Simulation summary

Sr₂AsH (No. 123), biaxially strained by -3% in the (001) plane, cell otherwise fixed by PET-OMAD-S (machine-learned potential) -> energy difference ΔE with respect to the unstrained lattice 16.25 meV atom⁻¹, average in-plane stress (σ_xx + σ_yy)/2 (tensile > 0) -3.588 GPa
tsumoite (BiTe), -1.2% (0001) biaxial strain by GFN1-xTB (tight binding) -> energy difference ΔE with respect to the unstrained lattice 1.409 meV atom⁻¹, average in-plane stress (σ_xx + σ_yy)/2 (tensile > 0) -0.597 GPa
CaAgGaSb₂ (No. 156), +0.5% (10-10) biaxial strain by SevenNet-0 (machine-learned potential) -> energy difference ΔE with respect to the unstrained lattice 0.163 meV atom⁻¹, average in-plane stress (σ_xx + σ_yy)/2 (tensile > 0) 0.189 GPa
MoSSe, sheet, -1.5% uniaxial strain in its plane, at right angles to a shortest lattice vector by MACE-MPA-0 (machine-learned potential) -> energy difference ΔE with respect to the unstrained lattice 2.920 meV atom⁻¹, in-plane uniaxial stress (+ tensile, − compressive) -2.052 N/m
Co₅Pd₃ (No. 6), +1% (100) biaxial strain by MEAM (force field) -> energy difference ΔE with respect to the unstrained lattice 2.711 meV atom⁻¹, average in-plane stress (σ_xx + σ_yy)/2 (tensile > 0) 3.395 GPa
CoPt₃Ni₄Si₈ (No. 8), uniaxially strained by -0.5% along [001] by SevenNet-0 (machine-learned potential) -> energy difference ΔE with respect to the unstrained lattice 0.089 meV atom⁻¹, uniaxial stress σ (positive in tension) -0.411 GPa
MoS2, sheet, -0.8% biaxial strain in its plane by REBO (force field) -> energy difference ΔE with respect to the unstrained lattice 2.347 meV atom⁻¹, avg. in-plane σ_2D (tension > 0) -1.647 N/m
CuVSSe (No. 25), biaxially strained by +1% in the (001) plane, cell otherwise fixed by PET-OMat-S (machine-learned potential) -> energy difference ΔE with respect to the unstrained lattice 1.950 meV atom⁻¹, average in-plane stress (σ_xx + σ_yy)/2 (tensile > 0) 1.502 GPa
Lu₃CuS₃Te₂ (No. 189), biaxially strained by +3% in the (10-10) plane, cell otherwise fixed by MACE-MPA-0 (machine-learned potential) -> energy difference ΔE with respect to the unstrained lattice 15.24 meV atom⁻¹, average in-plane stress (σ_xx + σ_yy)/2 (tensile > 0) 2.198 GPa
ScGaN2 (R-3m), +1% biaxial strain in the (0001) plane, other dimensions held by PET-MAD-S 1.6 (machine-learned potential) -> energy difference ΔE with respect to the unstrained lattice 3.726 meV atom⁻¹, average in-plane stress (σ_xx + σ_yy)/2 (tensile > 0) 5.650 GPa
ordered Ta₂.₅Nb₂.₅Si₃ (No. 82), +2.4% (001) biaxial strain by MACE-MPA-0 (machine-learned potential) -> energy difference ΔE with respect to the unstrained lattice 22.39 meV atom⁻¹, average in-plane stress (σ_xx + σ_yy)/2 (tensile > 0) 8.942 GPa
ordered In₀.₅Ga₀.₅Sb (No. 156), uniaxially strained by -1% along [11-20] by PBE+D3 -> energy difference ΔE with respect to the unstrained lattice 0.663 meV atom⁻¹, uniaxial stress σ (positive in tension) -0.635 GPa
cubic LaAlO₃ (No. 221), uniaxially strained by -1% along [110] by PET-OMAD-S (machine-learned potential) -> energy difference ΔE with respect to the unstrained lattice 1.167 meV atom⁻¹, uniaxial stress σ (positive in tension) -3.517 GPa
ordered LiTa₀.₅Nb₀.₅S₃ (No. 148), uniaxially strained by -1% along [0001] by SevenNet-0 (machine-learned potential) -> energy difference ΔE with respect to the unstrained lattice 0.563 meV atom⁻¹, uniaxial stress σ (positive in tension) -0.928 GPa
wurtzite Si₀.₅Ge₀.₅, uniaxially strained by -1.2% along [11-20] by PBEsol -> energy difference ΔE with respect to the unstrained lattice 1.544 meV atom⁻¹, uniaxial stress σ (positive in tension) -1.895 GPa
Pb₂AsTaO₆ (No. 38), under uniaxial strain of +2% in the [001] direction, other dimensions fixed by PBEsol -> energy difference ΔE with respect to the unstrained lattice 0.829 meV atom⁻¹, uniaxial stress σ (positive in tension) 1.253 GPa
ordered Sc₀.₁₂₅In₀.₈₇₅N (No. 12), uniaxially strained by -2% along [001] by PBE -> energy difference ΔE with respect to the unstrained lattice 4.259 meV atom⁻¹, uniaxial stress σ (positive in tension) -5.220 GPa
FeSi-type RuGe, -3% (001) biaxial strain by PBEsol -> energy difference ΔE with respect to the unstrained lattice 21.84 meV atom⁻¹, average in-plane stress (σ_xx + σ_yy)/2 (tensile > 0) -8.433 GPa
half-Heusler YPtSb, +2% (001) biaxial strain by PBE -> energy difference ΔE with respect to the unstrained lattice 9.474 meV atom⁻¹, average in-plane stress (σ_xx + σ_yy)/2 (tensile > 0) 3.110 GPa
WZ GaAs, -3% (0001) biaxial strain by PBEsol+D3 -> energy difference ΔE with respect to the unstrained lattice 23.14 meV atom⁻¹, average in-plane stress (σ_xx + σ_yy)/2 (tensile > 0) -5.691 GPa
IrWO₅ (No. 38), uniaxially strained by -2% along [010] by PET-MAD-S 1.6 (machine-learned potential) -> energy difference ΔE with respect to the unstrained lattice 6.050 meV atom⁻¹, uniaxial stress σ (positive in tension) -7.509 GPa
alpha-Ti (P63/mmc), +4.5% uniaxial strain along [11-20] by GFN1-xTB (tight binding) -> energy difference ΔE with respect to the unstrained lattice 17.57 meV atom⁻¹, uniaxial stress σ (positive in tension) 6.061 GPa
Cu₂HgSiSe₄ (No. 82), -0.8% (001) biaxial strain by MACE-MPA-0+D3(BJ) (machine-learned potential) -> energy difference ΔE with respect to the unstrained lattice 0.455 meV atom⁻¹, average in-plane stress (σ_xx + σ_yy)/2 (tensile > 0) -0.413 GPa
BaMn₂As₂ (No. 139), biaxially strained by +3% in the (110) plane, cell otherwise fixed by SevenNet-0 (machine-learned potential) -> energy difference ΔE with respect to the unstrained lattice 9.638 meV atom⁻¹, average in-plane stress (σ_xx + σ_yy)/2 (tensile > 0) 2.237 GPa
zinc-blende CdTe (No. 216), biaxially strained by +3% in the (111) plane, cell otherwise fixed by bond-order (force field) -> energy difference ΔE with respect to the unstrained lattice 15.74 meV atom⁻¹, average in-plane stress (σ_xx + σ_yy)/2 (tensile > 0) 2.325 GPa
wurtzite AlSb (No. 186), uniaxially strained by -2.25% along [0001] by PET-OMat-S (machine-learned potential) -> energy difference ΔE with respect to the unstrained lattice 4.443 meV atom⁻¹, uniaxial stress σ (positive in tension) -2.126 GPa
ordered ZnSe₀.₅Te₀.₅ (No. 156), biaxially strained by +3% in the (0001) plane, cell otherwise fixed by PET-OMat-S+D3(BJ) (machine-learned potential) -> energy difference ΔE with respect to the unstrained lattice 17.43 meV atom⁻¹, average in-plane stress (σ_xx + σ_yy)/2 (tensile > 0) 3.366 GPa
In₂GaTe₂Se (No. 156), biaxially strained by -4.5% in the (0001) plane, cell otherwise fixed by PET-OMAD-S (machine-learned potential) -> energy difference ΔE with respect to the unstrained lattice 39.67 meV atom⁻¹, average in-plane stress (σ_xx + σ_yy)/2 (tensile > 0) -6.017 GPa
ordered In₀.₅Ga₀.₅AlO₃ (No. 146), uniaxially strained by +1.5% along [11-20] by SevenNet-0+D3(BJ) (machine-learned potential) -> energy difference ΔE with respect to the unstrained lattice 1.841 meV atom⁻¹, uniaxial stress σ (positive in tension) 4.035 GPa
SnWO₅ (No. 6), uniaxially strained by -3.6% along [001] by PBE -> energy difference ΔE with respect to the unstrained lattice 5.832 meV atom⁻¹, uniaxial stress σ (positive in tension) -3.505 GPa
InAl₂N₃ (No. 9), biaxially strained by -2.25% in the (001) plane, cell otherwise fixed by SevenNet-l3i5 (machine-learned potential) -> energy difference ΔE with respect to the unstrained lattice 16.39 meV atom⁻¹, average in-plane stress (σ_xx + σ_yy)/2 (tensile > 0) -10.03 GPa
ZnSiN₂ (No. 160), biaxially strained by +1.6% in the (0001) plane, cell otherwise fixed by PET-MAD-S 1.6+D3(BJ) (machine-learned potential) -> energy difference ΔE with respect to the unstrained lattice 7.540 meV atom⁻¹, average in-plane stress (σ_xx + σ_yy)/2 (tensile > 0) 7.064 GPa